Calculated properties

crystal	system	method	remark	¹⁷O quadrupolar coupling constant C_Q [MHz]
amorphous In-Ga mixed oxide with a molar In-to-Ga ratio of 1:1	O atom (bonded to 2 Ga; to 3 Ga without the defect; 2.64 Å from the defect) at an O vacancy holding one H (charge -1; as H on metal; the missing O was bonded to 2 In and 2 Ga; nearest metals Ga at 2.3 Å, In at 2.3 Å, Ga at 2.5 Å, In at 2.7 Å and Ga at 2.8 Å)	LAK on r2SCAN geometries	such values missed their lab check; a learned potential made the glass; it may ionize in a larger cell; metals trap two of the electrons, and in HSE06 such forms are almost never as stable as charge +1	5.60